Calculated properties

crystal	system	theory	result
third transition state in the aqueous oxidation of the Si-Sn bond of SiH3-SnH3 (a cluster model of SiGeSn) by HO2⁻	3 further explicit waters, etchant at 1 mol/L, multistep oxidation; at this point: Sn-O forms and O-O breaks	ωB97M-V/SMD//B3LYP-D4	net atomic charge of the silicon centre from intrinsic atomic orbitals 1.02 e; partial charge on the leaving tin from intrinsic atomic orbital analysis -0.19 e
third transition state for cleavage of the Si–Ge bond in the SiGe cluster model Si(GeH3)(OH)F-GeH3 by HF2⁻ in aqueous solution	3 further explicit waters, etchant at 1 mol/L, associative path; at this point: H transfer	ωB97M-V/SMD//B3LYP-D4	net atomic charge of the silicon centre from intrinsic atomic orbitals 1.62 e; partial charge on the leaving germanium from intrinsic atomic orbital analysis -0.14 e
second TS of hydrolytic Si–Ge bond scission by H2O in aqueous SiH2(GeH3)-GeH3 (a molecular model of SiGe)	4 further explicit waters, in pure water, direct path with no adduct; at this point: 2 H transfers	ωB97M-V/SMD//B3LYP-D4	net atomic charge of the silicon centre from intrinsic atomic orbitals 0.88 e; partial charge on the leaving germanium from intrinsic atomic orbital analysis -0.12 e
second intermediate in the aqueous cleavage of the Si-Si bond of SiH3-SiH3 (a cluster model of silicon) by OH⁻	no further explicit waters, etchant at 1 mol/L, associative path; at this point: with the bond broken and a new group on the center	ωB97M-V/SMD//B3LYP-D4	net atomic charge of the silicon centre from intrinsic atomic orbitals 1.02 e; partial charge on the leaving silicon from intrinsic atomic orbital analysis -0.28 e; Wiberg bond order of the new Si–O bond 0.78
second intermediate in the aqueous cleavage of the Si-H bond of Si-H at a corner of a ten-atom cage cut from silicon and capped with H, as on a (111) face (a cluster model of silicon) by OH⁻ with N(CH3)4⁺	3 further explicit waters, etchant at 1 mol/L, its parts already together, associative path; at this point: with the bond broken and a new group on the center	ωB97M-V/SMD//B3LYP-D4	net atomic charge of the silicon centre from intrinsic atomic orbitals 0.54 e; partial charge on the leaving hydrogen from intrinsic atomic orbital analysis -0.48 e; Wiberg bond order of the new Si–O bond 0.78
second intermediate in the aqueous cleavage of the Si-Si bond of Si(OH)3-Si(SiH3)2GeH3 (a cluster model of SiGe) by HF	3 further explicit waters, etchant at 1 mol/L, associative path; at this point: with the bond broken and a new group on the center	ωB97M-V/SMD//B3LYP-D4	net atomic charge of the silicon centre from intrinsic atomic orbitals 2.00 e; partial charge on the leaving silicon from intrinsic atomic orbital analysis -0.50 e; Wiberg bond order of the new Si–F bond 0.62
second saddle point along the aqueous acid-hydrolysis pathway for Si-Ge bond scission in SiH(GeH3)(OH)-GeH3 by H3O⁺ (SiGe cluster model)	3 further explicit waters, etchant at 1 mol/L, direct path with no adduct; at this point: 2 H transfers	ωB97M-V/SMD//B3LYP-D4	net atomic charge of the silicon centre from intrinsic atomic orbitals 1.24 e; partial charge on the leaving germanium from intrinsic atomic orbital analysis -0.17 e
third transition state of the wet etch of Si by aqueous OH⁻, for cleavage of the Si-Si bond of the cluster Si(OH)3-SiH2SiH3	3 further explicit waters, etchant at 1 mol/L, associative path; at this point: H transfer	ωB97M-V/SMD//B3LYP-D4	net atomic charge of the silicon centre from intrinsic atomic orbitals 1.91 e; partial charge on the leaving silicon from intrinsic atomic orbital analysis -0.11 e